Simulation summary

According to r2SCAN meta-GGA, KBe₂(BO₃)F₂ (potassium fluoroboratoberyllate) [R-3c] has a B/G of 1.32, a longitudinal acoustic velocity of 6.66 km/s, a speed of sound (transverse waves) of 4.09 km/s, a mean sound speed of 4.51 km/s, a Debye temperature θ_D of 593 K and a theoretical minimum κ_L of 1.6 W/m·K. At the r2SCAN meta-GGA level, TmAgSi [P-62m] shows a reflectivity at 450 nm of 46 %, a reflectivity at 550 nm of 46 %, a reflectivity at 633 nm of 47 % and a reflectivity at 650 nm of 48 %. According to r2SCAN+U, Cs₂MnNpO₆ [I4/mmm] has a 5p orbital population per Cs atom (occupied states) of 5.9, an occupied Cs 5p band centre relative to the VBM of -7.11 eV, a 3d orbital population per Mn atom (occupied states) of 4.9, an occupied Mn 3d band centre relative to the VBM of -3.69 eV, a 6d orbital population per Np atom (occupied states) of 1.8 and an occupied Np 6d band centre relative to the VBM of -3.91 eV. At the r2SCAN+U+rVV10 level, BaCu₂MnBr₈ [C2/m] shows a 5p orbital population per Ba atom (occupied states) of 6.0, an occupied Ba 5p band centre relative to the VBM of -12.08 eV, a 3d orbital population per Cu atom (occupied states) of 9.5, an occupied Cu 3d band centre relative to the VBM of -3.44 eV, a 3d orbital population per Mn atom (occupied states) of 5.2 and an occupied Mn 3d band centre relative to the VBM of -3.52 eV. At the r2SCAN meta-GGA level, Sc₅GaSb₃ [Pnma] shows a 5s orbital population per Sb atom (occupied states) of 1.6, an occupied Sb 5s band centre relative to E_F of -10.01 eV, a 5p orbital population per Sb atom (occupied states) of 4.0 and an occupied Sb 5p band centre relative to E_F of -3.19 eV. According to r2SCAN meta-GGA, LaPtAgAl2 [P4/nmm] has a stiffness matrix element C11 of 149 GPa, a stiffness matrix element C12 of 65.5 GPa, a stiffness matrix element C13 of 86.5 GPa, a stiffness matrix element C33 of 138 GPa, a stiffness matrix element C44 of 42.1 GPa and a stiffness matrix element C66 of 15.4 GPa. According to HSE06 hybrid DFT, LaGa2AlS6 [C2/c] has a calculated E_g^dir of 3.35 eV and a bandgap calculated with spin–orbit coupling (SOC) of 3.23 eV. According to r2SCAN meta-GGA, PdCuAl2 [P4/mmm] has an interband ε_2 at 3 eV of 14 and an interband ε_2 at 5 eV of 5.8.